| Crystal | Case | Method | Result |
|---|---|---|---|
| transition state of the gas-phase silylation Ir(acac)(CO)2 + SiH4 → Ir(SiH3)(CO)2 + Hacac | singlet path, step 1 of 2; Hacac: acetylacetone (enol), acac: acetylacetonate | ωB97X-D3(BJ) | Ir-O distance (bond that the reaction breaks) 2.06 Å; Ir-O Mayer bond order (bond that the reaction breaks) 0.77; H-Si distance (bond that the reaction breaks) 1.60 Å; H-Si Mayer bond order (bond that the reaction breaks) 0.70; Ir-Si distance (bond that the reaction forms) 2.58 Å; Ir-Si Mayer bond order (bond that the reaction forms) 0.45 |
| gaseous Ir(thd)(C2H4)2 | thd: 2,2,6,6-tetramethyl-3,5-heptanedionato | PBE0-D3(BJ) | Ir-O distance (centre to ligand) 2.026 Å; Ir-C distance (centre to ligand) 2.089 Å; intrinsic atomic orbital charge on the central Ir 0.78 e; Bader charge on the central Ir 0.82 e |